DFT results

Formula, Space group, experiment, Theory, Result
CsLuCdS₃, R3m, -, r2SCAN, density 5.26 g/cm³; energy above competing phases 19 meV/atom
Al2VO4, Imma, -, r2SCAN+U, density 4.17 g/cm³
Eu3Mg2P2Br4, P-3m1, -, r2SCAN+rVV10, density 4.62 g/cm³; energy above competing phases 42 meV/atom; cohesive energy 3.92 eV/atom
Fe₃Co₃Pt₂, P6̄m2, -, r2SCAN, density 12.08 g/cm³; energy above competing phases 138 meV/atom; cohesive energy 5.06 eV/atom; states at Fermi level 0.77 per eV per atom
Ce₄B₂Cl₅, Immm, -, r2SCAN, density 4.48 g/cm³; energy above competing phases 48 meV/atom; cohesive energy 4.93 eV/atom; states at Fermi level 0.24 per eV per atom
Pd₂GaSn, P2₁, -, r2SCAN, density 9.98 g/cm³; energy above competing phases 88 meV/atom; cohesive energy 4.07 eV/atom; states at Fermi level 0.34 per eV per atom
TbCuZn, Pnma, -, PBE, density 8.37 g/cm³; states at Fermi level 0.64 per eV per atom
Y₂TeI₄, P2₁/m, -, r2SCAN+D4, density 4.98 g/cm³; energy above competing phases 61 meV/atom
CaCo₂MnO₆, Cmcm, -, r2SCAN+U, density 4.55 g/cm³; energy above competing phases -20 meV/atom
Na₂Cr₂O₇ (sodium dichromate(VI)), C2, "Na2Cr2O7 (P-1): density 2.52 g/cm³ (286 K), cohesive energy 4.4572 eV per atom (enthalpy of atomisation at 298 K)", PBE, density 1.64 g/cm³; energy above competing phases 24 meV/atom; cohesive energy 4.81 eV/atom
Fr₂TlAlF₆, Fm3̄m, -, r2SCAN, density 6.89 g/cm³; energy above competing phases -28 meV/atom
vacancy-ordered double perovskite caesium hexachlorogermanate, -, "density 3.45 g/cm³ ((NH4)2PtCl6 type, single crystal)", PBE, density 3.08 g/cm³; energy above competing phases -21 meV/atom; cohesive energy 2.98 eV/atom